Computed values

Task: estimate the r²SCAN+rVV10 result for In₄AsP₃ in #215.
Answer: density 4.98 g/cm³, energy above competing phases 4 meV/atom and cohesive energy 3.39 eV/atom

Q: What does r2SCAN give for BiY₂CsO₆ in #148?
A: The density is 4.79 g/cm³ and the cohesive energy is 5.29 eV/atom.

Task: estimate the r2SCAN result for Zr₄Hf₂KAs₃Te₆ in #12.
Answer: density 6.00 g/cm³, energy above competing phases -22 meV/atom, cohesive energy 4.87 eV/atom and states at Fermi level 0.38 per eV per atom

Task: estimate the r2SCAN result for Ni₂₀Ti₃B₆ in #225.
Answer: density 8.09 g/cm³, energy above competing phases -20 meV/atom, cohesive energy 5.40 eV/atom and states at Fermi level 0.72 per eV per atom

Task: estimate the r2SCAN result for Pd₃MgB in #140.
Answer: density 8.31 g/cm³, energy above competing phases 67 meV/atom, cohesive energy 4.51 eV/atom and states at Fermi level 0.34 per eV per atom

Task: estimate the r²SCAN+rVV10 result for SnHgAgBa₄Sb in #123.
Answer: density 6.34 g/cm³, cohesive energy 3.19 eV/atom and states at Fermi level 0.023 per eV per atom

Q: What does r2SCAN give for TiPt₂O₆ in #162?
A: The density is 9.35 g/cm³, the energy above competing phases is 93 meV/atom and the cohesive energy is 5.11 eV/atom.

Q: What does r2SCAN give for Ir₃Ge₂ in #164?
A: The density is 15.66 g/cm³, the energy above competing phases is 94 meV/atom, the cohesive energy is 6.00 eV/atom and the states at Fermi level is 0.22 per eV per atom.

Q: What does r2SCAN give for Hf₂O₁₃S₃ in #167?
A: The density is 4.62 g/cm³, the energy above competing phases is 16 meV/atom and the cohesive energy is 5.44 eV/atom.

Task: estimate the PBEsol result for Sc₄YN₄ in #87.
Answer: density 4.53 g/cm³, energy above competing phases 43 meV/atom and states at Fermi level 0.34 per eV per atom

Task: estimate the r2SCAN result for GeF₃ in #221.
Answer: density 3.49 g/cm³, energy above competing phases 224 meV/atom, cohesive energy 3.80 eV/atom and states at Fermi level 0.14 per eV per atom

Q: What does r2SCAN give for Ho₃O₇As in #12?
A: The density is 7.40 g/cm³ and the energy above competing phases is 13 meV/atom.

Q: What does r2SCAN give for elpasolite-type InAgCs₂F₆?
A: The density is 5.39 g/cm³, the energy above competing phases is -24 meV/atom and the cohesive energy is 3.83 eV/atom.

Q: What does r2SCAN give for In₄YO₆ in #139?
A: The density is 5.77 g/cm³, the energy above competing phases is 193 meV/atom, the cohesive energy is 4.75 eV/atom and the states at Fermi level is 0.31 per eV per atom.

Q: What does r²SCAN+U give for HP-vanadyl pyrophosphate?
A: The density is 3.43 g/cm³ and the energy above competing phases is 7 meV/atom.

Task: estimate the r2SCAN result for LaRhC in P42/mmc.
Answer: density 7.41 g/cm³, energy above competing phases 126 meV/atom, cohesive energy 6.11 eV/atom and states at Fermi level 0.41 per eV per atom

Task: estimate the r2SCAN result for CoCaO₃ in #74.
Answer: density 4.76 g/cm³, energy above competing phases 85 meV/atom, cohesive energy 5.01 eV/atom and states at Fermi level 0.29 per eV per atom

Task: estimate the r²SCAN+rVV10 result for Tl2PdAs2Se5 in C2/c.
Answer: density 6.36 g/cm³, energy above competing phases 69 meV/atom and cohesive energy 3.13 eV/atom

Task: estimate the r2SCAN result for CrAl₂O₆ in #136 (spin-paired calculation).
Answer: density 4.15 g/cm³, cohesive energy 5.50 eV/atom and states at Fermi level 0.10 per eV per atom

Task: estimate the r2SCAN result for Ga₄ZnAs₄S in #160.
Answer: density 5.06 g/cm³, energy above competing phases 22 meV/atom and cohesive energy 3.26 eV/atom

Q: What does r²SCAN+U give for LiNiSbO4 in Pmc21?
A: The density is 5.61 g/cm³.

Task: estimate the r²SCAN+rVV10 result for PdBa₂Cs₆ in #164.
Answer: density 2.64 g/cm³, energy above competing phases 48 meV/atom, cohesive energy 1.60 eV/atom and states at Fermi level 0.94 per eV per atom

Q: What does r2SCAN give for Be₃Ni in #221?
A: The density is 4.24 g/cm³, the energy above competing phases is 39 meV/atom, the cohesive energy is 4.27 eV/atom and the states at Fermi level is 0.30 per eV per atom.

Q: What does r2SCAN give for Cu4BeP2 in Ibam?
A: The density is 6.41 g/cm³, the energy above competing phases is 149 meV/atom, the cohesive energy is 3.76 eV/atom and the states at Fermi level is 0.12 per eV per atom.